DFT results

PdPtNi2Si4 in Pm was studied in r2SCAN, where its D(E) averaged from about 0.4 eV below to about 0.4 eV above E_F equals 0.297 states/eV per atom, its VRH shear modulus G equals 81.49 GPa, its VRH-averaged elastic modulus E equals 212.5 GPa, its mixing enthalpy with respect to P21/m PtNiSi2 and P21/m PdNiSi2 equals 0.438 meV per atom, its ν_VRH equals 0.304 and its longitudinal sound velocity v_l (polycrystalline) equals 5.942 km s⁻¹. orthorhombic ZrPdGe in Pnma was studied in PET-OMat-S (machine-learned potential), where its enthalpy of formation equals -0.9 eV atom⁻¹. A (010)-oriented surface of orthorhombic BiSb3Te6 in Imm2 (film thickness 12.6 Å) was studied in HSE12s (remark: doubtful: it includes the strain energy of another functional's geometry), where its surface energy equals -0.2 J/m2. Within BEEF-vdW, a neutral Ga vacancy (4-fold site) in tetragonal Ba2Ga3Al4Ge in P-4m2 (simulation box of 40 atoms) is found to have a D(E) averaged from about 0.4 eV below to about 0.4 eV above E_F of 0.303 states/eV per atom. Within PBEsol, rhombohedral Ag3VS3Se in R3m is found to have a threshold energy for strong absorption (10 per micrometer) of 1.432 eV, a reflectivity R(λ = 589 nm) of 27.18 %, a real part of the complex refractive index at 589 nm of 2.985, an optical extinction coefficient at a wavelength of 589 nm of 0.719, a real part of the complex refractive index at 193 nm of 1.974 and an optical extinction coefficient at a wavelength of 193 nm of 1.094. Re replacing Sn in tetragonal FeSn2 (iron distannide) in I4/mcm (1 out of 16) was studied in rVV10 (remark: not the ground state), where its D(E) averaged from about 0.4 eV below to about 0.4 eV above E_F equals 0.679 states/eV per atom, its spin polarization around the Fermi energy equals -19.66 %, its net magnetic moment of the simulation cell (spin only) equals 11.75 μ_B and its largest local magnetic moment (spin contribution) equals 1.540 μ_B. Within PBEsol, Sr5N2SeS in Cm is found to have a volume of 25 Å³/atom. Within MACE-MPA-0 (machine-learned potential), a neutral P interstitial in monoclinic InGa3Al2P6 in C2 (pure-element reservoirs, 36-atom supercell) is found to have a defect formation energy of 2.4 eV. Within LAK, a (010)-oriented surface of orthorhombic ordered AgCl0.5Br0.5 in Fmm2 (film thickness 17.7 Å) (remark: doubtful: it includes the strain energy of another functional's geometry) is found to have a surface energy of 0.1 J/m2. Sc5SeS5 in P-1 was studied in PBEsol, where its D(E) averaged from about 0.4 eV below to about 0.4 eV above E_F equals 0.371 states/eV per atom. Within r2SCAN, hexagonal TiNbGe in P-62m is found to have a unit-cell edge length a of 6.889 Å, a lattice parameter c of 3.602 Å, a crystal density of 7.181 g cm⁻³, a mean nearest-neighbor separation of 2.613 Å and a closest atom–atom distance of 2.515 Å. Within PBEsol, a (110)-oriented surface of monoclinic BaTiO3 (barium titanate) in C2/c (film thickness 15.1 Å) is found to have a computed direct band gap of 3.482 eV. When bulk BaTiO3 (P4mm) is measured, the smallest direct gap is 3.05 eV (298 K, optical absorption). Within r2SCAN+SOC, a (11-20)-oriented surface of rhombohedral CaMgAu2 in R-3m (film thickness 11.6 Å) (remark: doubtful: it includes the strain energy of another functional's geometry) is found to have a surface energy of 0.9 J/m2. A (11-20)-oriented surface of rhombohedral BaPt3 in R-3m (film thickness 6.8 Å) was studied in HSEsol+SOC, where its workfunction equals 3.9 eV. A (100) film of Ru4Ir4Co (about 8 Å thick (on the ordered crystal's own axes), with Rh for the outermost Ir) was studied in r2SCAN, where its D(E) averaged from about 0.2 eV below to about 0.2 eV above E_F equals 1.145 states/eV per atom, its spin polarization around the Fermi energy equals -13.67 % and its largest local magnetic moment (spin contribution) equals 1.876 μ_B. Neutral antisite Se on the In sublattice in a sheet of InSbSSe2 (simulation box of 35 atoms) was studied in HSE12 (remark: doubtful), where its electron affinity χ equals 4.3 eV. hexagonal Ti4C2PSe in P-6m2 was studied in PET-OMAD-S (machine-learned potential), where its bulk modulus B_0 equals 177 GPa. A (010)-oriented surface of monoclinic GdNbO4 (gadolinium niobate) in P2/c (film thickness 10.9 Å) was studied in mTASK, where its largest local magnetic moment (spin contribution) equals 6.777 μ_B. monoclinic NaLi3NpO5 in Cm was studied in MACE-MPA-0 (machine-learned potential), where its enthalpy of formation equals -2.5 eV atom⁻¹. Within r2SCAN+SOC, Zn replacing Pd (13-fold site) in orthorhombic Pd3Au2Al in Cmmm (5.56% Zn doping) is found to have a D(E) averaged from about 0.4 eV below to about 0.4 eV above E_F of 0.291 states/eV per atom. The (010) surface of HfPtSi2 in Pmn21 (5.7 Å film) was studied in r2SCAN, where its mean nearest-neighbor separation equals 2.459 Å, its z_max − z_min of the slab's atomic positions equals 5.269 Å and its closest atom–atom distance equals 2.373 Å. Within HSE06, monoclinic Mg3HfTi2N6 in C2/m is found to have a unit-cell edge length a of 5.305 Å, a lattice parameter b of 9.194 Å, a lattice parameter c of 5.322 Å, a crystal density of 5.847 g cm⁻³, a mean nearest-neighbor separation of 2.117 Å and a lattice angle β of the conventional cell of 109.3 degrees. Within MS-B86bl, ZrTiCoGe in Pmc21 (remark: doubtful: it includes the strain energy of another functional's geometry) is found to have an enthalpy of formation of -0.6 eV atom⁻¹. Within HSE06, a neutral Sc vacancy (site 1 of 2) in monoclinic Sc3SiSe2 in C2/c (simulation box of 36 atoms) is found to have a D(E) averaged from about 0.4 eV below to about 0.4 eV above E_F of 0.182 states/eV per atom.